Int2 of In-As bond oxidation by Cl<sub>2</sub>(aq) in In(OH)<sub>2</sub>(H<sub>2</sub>O)-AsH<sub>2</sub>, a cluster model of InAs, 3 further explicit waters, etchant at 1 mol/L, multistep oxidation; at this point: with the bond whole and a new group other than water on the metal after the oxidant has split | B3LYP-D4/C-PCM | In-As bond distance (bond to the leaving group) 3.000 Å | indium–chlorine distance in the new bond 2.487 Å | ∠(new ligand–central atom–leaving group) 94 °
second transition state for In–As bond cleavage in In(OH)<sub>2</sub>(H<sub>2</sub>O)-AsH<sub>2</sub> (InAs cluster model) by HF in aqueous solution, 2 further explicit waters, etchant at 1 mol/L, a path on which the metal first binds the new group; at this point: 2 H transfers | B3LYP-D4/C-PCM | In-As bond distance (bond to the leaving group) 2.587 Å | imaginary-mode frequency ν<sub>i</sub> (magnitude) 1009 1/cm